## Co (cobalt metal) (space group Fm-3m, #225), substitutional-interstitial Cu-O pair (Cu on the Co site), 108-site supercell, pair separation 3.95 Å, 1 common host neighbor, O coordinated by 6 Co
r²SCAN results
local magnetic moment on Cu: 0.03 μ_B
local magnetic moment on O: 0.18 μ_B